[HSE06] Ra2ZrSe4 (space group I4/mmm): calculated smallest valence-to-conduction band separation at the same k-point = 1.12 eV, calculated electronic band gap Eg with SOC included = 0.94 eV, calculated direct gap Eg,dir with spin-orbit coupling included = 0.94 eV
[HSE06] V3BO6 (space group Pnma): magnitude of the largest V magnetic moment within atomic spheres = 1.50 μB